sylvanite AgAuTe4; BEEF-vdW; formation enthalpy: -0.1 eV atom⁻¹
trigonal ZrSeS [P3m1, #156]; vdW-DF-cx; volume per atom: 23 Å^3/atom
monoclinic KLuW (KLuW2O8) [C2/c, #15]; revPBE; highest Γ-point phonon frequency including LO-TO splitting: 902 cm^-1
orthorhombic mercury(II) sulfate (HgSO4) [Pmn21, #31]; PBE+D3; formation enthalpy: -1.1 eV atom⁻¹ [expt.: formation enthalpy = -1.222 eV/atom (298 K)]
rock-salt tin monotelluride; B3LYP (remark: negative for an imaginary frequency, so the structure is unstable in this method; without LO-TO splitting); highest optical phonon frequency at Γ: -79 cm^-1 [expt.: zone-centre TO phonon = 25.8 cm⁻¹ (rock salt, 4 K)]
B20 osmium monosilicide; r2SCAN meta-GGA; crystal cohesive energy: 6.73 eV atom⁻¹
B2 HfCo [Pm-3m]; r2SCAN meta-GGA; local spin moment on Hf: 0.18 μ_B; local spin moment on Co: 1.44 μ_B
Eu3Sb4S9 [Pnma]; r2SCAN0; local spin moment on Eu: 6.93 μ_B